| Compound | Symmetry | Case | Functional | Remark | Result |
|---|---|---|---|---|---|
| aqueous-phase Si–Si bond scission by water (aided by H3PO4) in the SiH(SiH3)F-SiH3 cluster model of Si | - | 1 M etchant, 3 more waters treated explicitly, associative channel | PBE0-D3(BJ)/SMD//B3LYP-D4 | this method missed its lab check | activation free energy at 25 °C (largest rise from the reactants or any earlier minimum) 102.6 kJ mol⁻¹; log10 of the pseudo-first-order Eyring rate constant per bond in s⁻¹ at 25 °C and 1 mol/L etchant -5.2 |
| alpha-gallium(III) nitride | - | substitutional P impurity at the N site next to a substitutional Ca impurity at the Ga site, M_tot = 0 μ_B at q = +3, M_tot = 1 μ_B at q = +2, metastable state at q = +3 | HSE06 + one-dimensional multiphonon theory | it has rearranged away from the named sites; one charge is never the lowest (negative U); the same atoms are lower as another defect; the repulsion is overstated; such values missed their lab check badly, and real capture can be far faster | direct multiphonon-emission cross section for valence-band hole capture at 300 K, q = +2 2.5e-20 cm²; direct multiphonon-emission cross section for valence-band hole capture at 150 K, q = +2 4.7e-22 cm²; direct multiphonon-emission cross section for valence-band hole capture at 450 K, q = +2 1.6e-19 cm²; hole capture coefficient Cp at 300 K by direct multiphonon capture, initial charge state +2 2.6e-13 cm³/s; activation energy of the hole capture cross section near 300 K for charge state +2 0.13 eV |
| fluorinated silicate glass (SiOF) containing 7 at.% F (Si36F8O68 cell) | - | reaction Si-F + H2S → Si-SH + HF of one molecule with one Si-F bond, reaction at the bond whose TS lies lowest of those examined | rev-vdW-DF2 on r2SCAN+rVV10 geometries | barely checked against measurements; the glass is a bond-switching model; probably about 0.2 eV too low, to judge by coupled cluster on molecules | reaction barrier measured from the molecule's most stable state beside the bond 1.67 eV |
| clean Si(111)-2×2 adatom surface | - | reaction GaCl(g) → GaCl* (adsorption of a growth species), surface cell area 1.54 nm² | HSE06-D3(BJ)//r2SCAN+rVV10 | not checked against measurements; a bond of the slab itself opens | ΔE_ads (negative when energetically favorable) -1.57 eV |
| Hf incorporated at one Si lattice site in the surface plane of NiSi(010) with mixed Ni–Si termination | - | lattice constants ordered b < a < c | rev-vdW-DF2 | - | Δz of Hf from the topmost clean-surface atoms (positive outward) 0.29 angstrom; off-site displacement of Hf 0.53 angstrom; distance from the hafnium atom to its nearest nickel neighbor 2.47 angstrom; distance from the hafnium atom to its nearest silicon neighbor 2.86 angstrom; net charge on hafnium (Bader partitioning) 1.34 e; greatest distance moved by a host atom 0.19 angstrom |
| short-circuited TiN(111)/Pca2_1-HfO2(001)/TiN(111) heterostructure with each electrode terminated by its Ti plane | - | 8 cation planes thick, rock-salt TiN strained to fit the film, abrupt single-domain model, polarization counted from cubic fluorite, with 1/2 F added for each outermost cation at its top interface, polarized away from the top interface | r2SCAN+rVV10 | not checked against measurements | top-contact Schottky barrier for electrons minus that of the stoichiometric contact 0.17 eV |
| YAG (Y3Al5O12) | Ia-3d | Re on Y's site | r2SCAN meta-GGA | this charge state isn't settled | dNN(Re–O) at q = +1 2.17 angstrom; Re off-site displacement, q = +1 0.00 angstrom; dNN(Re–O) at q = 0 2.25 angstrom; Re off-site displacement, q = 0 0.01 angstrom |
| fluorinated rutile SnO2 (110) facet with 9.3 × 10¹⁴ F atoms/cm² | - | reaction Sn(C2H5)3* + F* + C2H6(g) → Sn(C2H5)4* + HF(g) at a top Sn atom (originally bonded to 5 O and 1 F), surface unit cell of 1.29 nm² | RPBE//r2SCAN+rVV10 | not checked against measurements; a state may be metastable; sensitive to the slab's thickness | energy of reaction for ligand uptake 2.11 eV |
| AlH3(N(CH3)3) adsorbed on Al-terminated Ni2Al3(10-11) | - | - | rev-vdW-DF2 | this method missed its lab check | adsorbate binding energy (negative = attractive) -2.08 eV; formation energy relative to Al(s), CH4(g), NH3(g) and H2(g) 0.53 eV |
| W2C | P-31m | Sc migration by the vacancy mechanism, on W's site, paired with a vacancy of W, rich limits set by the pure elements or spontaneous vacancies, ignoring other compounds | optB86b-vdW on r2SCAN geometries | the same calculation in r2SCAN missed its lab check; diffusion in real samples may be far faster | W-rich activation energy for diffusion via equilibrium vacancies 4.74 eV; C-rich activation energy for diffusion via equilibrium vacancies 4.66 eV |
| aqueous reaction H2O2 + H16Ge10 (SMILES [GeH2]1[GeH]2[GeH2][GeH]3[GeH2][GeH]1[GeH2][GeH]([GeH2]2)[GeH2]3) → H2O + H16Ge10O (SMILES [O]1[GeH2][GeH]2[GeH2][GeH]3[GeH2][GeH]1[GeH2][GeH]([GeH2]2)[GeH2]3) | - | 1 M undissociated species in pure water, implicit solvent only | r2SCAN-D4/SMD//B3LYP-D4 | checked against only a few measurements | free-energy change ΔG from reactants to products at 25 °C -321.6 kJ mol⁻¹ |
| α-aluminum oxide | R-3c | W at an interstitial site, M_tot = 0 μ_B at q = +6, M_tot = 1 μ_B at q = +5, metastable state at q = +5 | r2SCAN meta-GGA | the same atoms are lower as another defect; one charge is never the lowest (negative U); an unsure charge correction; one charge would lose its carrier to a band; such barriers missed their lab check, and real ones can be far lower | classical barrier for hole capture at charge state +5 (configuration-coordinate diagram) 0.56 eV; Eb (Marcus), hole capture, q = +5 0.55 eV |
| a-InGaZnO (In:Ga:Zn = 1:4:1) | - | Ga atom (bonded to 5 O; 3.69 Å from the defect) at an O vacancy holding one H (charge -1; as H on metal; the missing O was bonded to 2 Ga; nearest metals Ga at 1.9 Å, Ga at 2.3 Å, Zn at 2.6 Å, Ga at 2.9 Å and Zn at 3.0 Å) | HSE06 on r2SCAN geometries | such values missed their lab check; a learned potential made the glass; metals trap two of the electrons, and in HSE06 such forms are almost never as stable as charge +1 | nuclear quadrupole coupling constant C_Q of ⁷¹Ga 14.6 MHz |
| h-boron nitride | - | N on the B site next to B on the N site, at the measured lattice, charge -1, spin 1/2, about C1 symmetry, nucleus: B with 2 N at 1.44 to 1.49 Å and 1 B at 1.60 Å, with the most spin | HSE06 hybrid DFT | this charge is never the stable one; in a test radical the isotropic part was over 25% off the all-electron value | boron-11 hyperfine tensor eigenvalue closest to zero -17.1 MHz; principal ¹¹B hyperfine coupling constant with the second-largest absolute value -19.3 MHz; principal ¹¹B hyperfine coupling constant with the largest absolute value 39.8 MHz; core-polarization contribution to the ¹¹B isotropic hyperfine coupling constant -26.0 MHz |
| Hf monomer at a close-packed step on Pt(100) | - | - | transition-state theory on RPBE with r2SCAN+rVV10's prefactor | the same calculation in r2SCAN+rVV10 missed its lab check on barriers; the adatom is metastable, as it's lower once it enters or rearranges the surface | on-terrace surface-diffusion hopping rate per path at 25 °C 1.1e-13 s⁻¹; on-terrace surface-diffusion hopping rate per path at 100 °C 1.3e-08 s⁻¹; on-terrace surface-diffusion hopping rate per path at 250 °C 0.0086 s⁻¹; on-terrace surface-diffusion hopping rate per path at 400 °C 14 s⁻¹ |
| (CH3)2NNH2(a) → CH3N(CH2)NH2(a) + H(a) on the Ru(0001) surface with a preadsorbed chlorine density of 5.9 atoms/nm² | - | 1.02 nm² surface supercell | rev-vdW-DF2 | this method missed its lab check on clean surfaces' barriers | ETS − EIS, with the adsorbed reactant as initial state 0.47 eV; difference in gas-referenced transition-state energy between the covered and clean surfaces (covered − clean) 0.31 eV |
| α-AlF3(01-12) with a single AlF3 ad-unit | - | ligand transfer F* + SnCl4 → Cl* + SnFCl3, which hands Cl to the added Al atom (originally bonded to 5 F), surface unit cell of 1.92 nm² | transition-state theory on r2SCAN+rVV10 | this method missed its lab check on barriers; a lower path may exist; the products lie above the transition state | log10(rate/s⁻¹) per free site, from the gas at 1 Torr and 350 °C -3.2; lg(k/s⁻¹) at 150 °C, reactant already adsorbed -9.9; lg(k/s⁻¹) at 250 °C, reactant already adsorbed -5.4; lg(k/s⁻¹) at 350 °C, reactant already adsorbed -2.4 |
| gaseous FeCpEt(CO) | - | name: carbonyl(cyclopentadienyl)(ethyl)iron | binary-encounter-Bethe (BEB) theory on G0W0 levels//ωB97X-D3(BJ) | not checked against measurements; a ground state's spin is unsure | maximum total electron-impact ionization cross section 25.5 Å²; electron energy at the ionization cross section maximum 82 eV |
| rhombohedral BTO | - | substitutional Rh impurity at the Ti site | r2SCAN with HSE06 band edges | less sure for a partly filled d or f shell; the host's gap is unsure | (2+/+) CTL above the VBM 1.03 eV; (2+/+) CTL below the CBM 2.92 eV; (-/2-) CTL above the VBM 3.40 eV; (-/2-) CTL below the CBM 0.56 eV |
| a-In-Ga-O (cation ratio In:Ga = 1:5) | - | O atom (bonded to 3 Ga; 2.61 Å from the defect) at an O vacancy with one H 2.8 Å away (charge -1; as H on metal; the missing O was bonded to 3 Ga; the metals nearest to the vacant site are Ga at 1.5 Å, Ga at 1.7 Å, Ga at 2.2 Å, Ga at 3.2 Å and Ga at 3.3 Å) | LAK on r2SCAN geometries | such values missed their lab check; a learned potential made the glass; metals trap two of the electrons, and in HSE06 such forms are almost never as stable as charge +1 | ¹⁷O C_Q 5.89 MHz |
| tetragonal niobium trialuminide (NbAl3) | I4/mmm | substitutional Zr impurity at the Al site, energetically preferred site among the inequivalent ones | optB86b-vdW on r2SCAN geometries | not checked against measurements | dissolution energy of Zr with elemental bulk Zr and Al as reference states 0.86 eV |
| InF3(01-12) | - | ligand transfer F* + Ga(CH3)3 → CH3* + GaF(CH3)2, which hands CH3 to a top In atom (originally bonded to 6 F), surface unit cell of 1.17 nm² | HSE06-D3(BJ)//r2SCAN+rVV10 | not checked against measurements | net reaction energy including product desorption, relative to the separated reactants 0.19 eV; energy change from the separated reactants to the products as adsorbed, desorption not included -1.22 eV; desorption energy of the product molecule 1.40 eV |
| the reaction MoH2(EtCp)2* → MoH(EtCp)2* + H* on Mo(110) precovered with 9.1 CO per nm² | - | 1.75 nm² cell | RPBE//rev-vdW-DF2 | an adsorbate's ring lies on the surface, and has nearly left its metal; an adsorbed state may be short-lived; the reactant is unbound in this method, so this means little | ETS − EIS, with the adsorbed reactant as initial state 0.33 eV |
| amorphous Ta2N with one Ta atom replaced by Y | - | site average | RPBE on r2SCAN geometries | not checked against measurements; a learned potential made the glass; only 1 site gave a value; sites were chosen for an easy hop of the host's atom | binding energy to a neighboring Ta vacancy (positive = attractive) 0.89 eV |
| solution reaction HF + Si(OH)3(CH2Si(OH)3) → Si(OH)3(CH3) + SiF(OH)3 (solvent: water) | - | 1 M undissociated species in pure water, implicit solvent only | r2SCAN-D4/SMD//B3LYP-D4 | checked against only a few measurements; the continuum hydrates HF too weakly | free-energy change ΔG from reactants to products at 25 °C -132.6 kJ mol⁻¹ |
| clean InP(110) surface with an adsorbed Ru_2 cluster | - | energetically lowest form found, including reactive binding to the surface | DFT (PBEsol) | the same calculation in r2SCAN+rVV10 missed its lab check; may include a change of the surface itself; an atom lies within the surface; it reacts with the surface, and a lower structure may well be missing | energy released per atom when isolated adatoms aggregate into the cluster (positive if exothermic) 0.40 eV |
| SiH(SiH3)F-SiH3 silicon model cluster with its Si-Si bond oxidized by H2O2 + F⁻ in aqueous solution | - | 3 additional explicit water molecules, 1 M preassociated etchant, stepwise oxidation | LC-ωPBE-D3(BJ)/SMD//B3LYP-D4 | this method missed its lab check | Gibbs free energy of association of the separated reactants into the reactant complex at 25 °C 12.8 kJ mol⁻¹; Gibbs free energy of the intermediate (adduct) relative to the separated reactants at 25 °C 20.7 kJ mol⁻¹; Gibbs free energy of TS2 (Si–O bond formation, Si–Si and O–O bond cleavage, 3 H transfers) relative to the separated reactants at 25 °C 68.0 kJ mol⁻¹; Gibbs energy ΔG of the post-reactive complex relative to the reactants at infinite separation (25 °C) -520.9 kJ mol⁻¹ |
| amorphous In-Ga-Zn oxide (In:Ga:Zn = 2:1:1) | - | O atom (bonded to 3 In and 1 Zn; 3.39 Å from the defect) at an O vacancy holding two H (charge 0; as two H on metals; the missing O was bonded to 1 In, 2 Ga and 1 Zn; nearest metals Ga at 1.7 Å, Zn at 1.8 Å, In at 2.2 Å, Ga at 3.1 Å and In at 3.7 Å) | HSE06 on r2SCAN geometries | such values missed their lab check; a learned potential made the glass | ¹⁷O C_Q 2.61 MHz |
| a-In-Zn-O (cation ratio In:Zn = 1:3) | - | In atom (neighbours O at 2.09, 2.09, 2.11, 2.17 and 2.43 Å; nearest metal Zn at 2.83 Å; 4.85 Å from the defect) at an O vacancy holding one H (charge 0; as H on metal; the missing O was bonded to 4 Zn; nearest metals Zn at 1.9 Å, Zn at 2.1 Å, Zn at 2.1 Å, Zn at 2.7 Å and Zn at 3.3 Å) | r2SCAN meta-GGA | a learned potential made the glass; the structure isn't a minimum in HSE06; it may ionize in a larger cell; this form is never the stable one in HSE06 | s-like net spin within the atom's PAW radius 0.004 electrons; α minus β p-electron population in the atom's PAW sphere 0.001 electrons; d contribution to the atomic spin moment inside the PAW sphere 0.000 electrons |
| a-SiO2 on a-InGaZnO4 | - | In atom (bonded to 5 O at 1.96 to 2.47 Å; 5.2 Å from the defect's centre; 0.3 Å into the amorphous SiO2 from the interface) at an O vacancy with added N (charge +5; 0.9 Å into the amorphous InGaZnO4 from the interface) in a stack | r2SCAN ΔSCF on HSE06 geometries | atoms' shifts narrowly missed their lab check; one small model of the interface; includes a wider rearrangement of the stack; an unsure alignment; atoms move off their sites; includes this model's interface dipole | In 3d BE shift (reference: mean peak position inside the amorphous InGaZnO4, defect absent) 1.41 eV |
| hydroxylated anatase TiO2(001) surface (4.7 terminal OH/nm²) | - | C atom (in C12H21O2Ti; bonded to 3 H and O; one of 2 alike) of the adsorbed product of the step O-H* + Ti(C5Me5)(OMe)3 → O-Ti(C5Me5)(OMe)2* + MeOH, surface concentration Γ = 0.78 nm⁻² | HSE06 ΔSCF on r2SCAN+rVV10 geometries | its lab check passed, but had no case like this; the real surface's full reconstruction is left out; the product may have lower forms | C 1s BE (vs. E_vac of the adsorbate-free surface, one-point calibration to experiment) 291.48 eV |
| a-InGaZnO (In:Ga:Zn = 1:3:6) | - | Ga atom (neighbours O at 1.83, 1.84 and 1.90 Å; H at 1.61 Å; nearest metal Zn at 2.99 Å; 1.61 Å from the defect) at an O vacancy holding one H (charge +1; as H on metal; the missing O was bonded to 2 Ga and 2 Zn; nearest metals Zn at 1.8 Å, Ga at 1.9 Å, Ga at 2.4 Å, Zn at 2.4 Å and Ga at 3.5 Å) | r2SCAN ΔSCF | not checked against measurements; a learned potential made the glass; without the cell's charged background, about 0.2 eV higher per unit of positive charge | EB(Ga 2p) − ⟨EB(Ga 2p, defect-free film)⟩ 0.54 eV |